Task: estimate the HSE06 with r2SCAN's spin-orbit shift result for a bilayer with HfNBr on top of MoxW1−xSe2 (x = 0.5).
Answer: calculated lower sheet's gap 1.76 eV and calculated upper sheet's gap 2.97 eV

Task: estimate the r2SCAN+rVV10 result for W(110) (Im-3m) covered by tetragonal Nb3Si2(100).
Answer: work of separation 4.39 J/m², shortest distance across 2.43 Å and contact potential -1.55 eV

Task: estimate the r2SCAN+rVV10 result for tetragonal NaMgAs(001) covered by orthorhombic Fe3C(110).
Answer: shortest distance across 2.48 Å and interface dipole 2.63 eV

Task: estimate the r2SCAN+rVV10 result for W(110) (Im-3m) covered by orthorhombic Ga(001), coincidence cell 3.
Answer: work of separation 3.62 J/m², shortest distance across 2.56 Å and contact potential -0.794 eV

Q: What does r2SCAN+rVV10 with HSE06 band edges give for cubic Cu3NbS4(110) covered by monoclinic NbAs2(001) (remark: this method failed a lab check: a barrier's change between two metals on one substrate)?
A: The electron barrier is 1.23 eV and the hole barrier is 1.35 eV.

Q: What does r2SCAN+rVV10 give for cubic Ge(100) covered by cubic Ta(110), coincidence cell 3?
A: The shortest distance across is 2.59 Å and the interface dipole is 0.508 eV.

Task: estimate the r2SCAN+rVV10 result for monolayer WSSe (Se side down) on Mg(0001).
Answer: unrelaxed work of separation 0.386 J/m², spacing 2.94 Å, work function of the contact 3.92 eV and change of vacuum level on adding the sheet 0.748 eV

Task: estimate the HSE06 with spin–orbit coupling result for the AlAs–InP heterointerface, pseudomorphic on In0.5Al0.5P(110).
Answer: electron barrier from the first layer into the second -0.264 eV, hole barrier from the first layer into the second -0.343 eV, calculated first layer's gap 1.99 eV and calculated second layer's gap 1.38 eV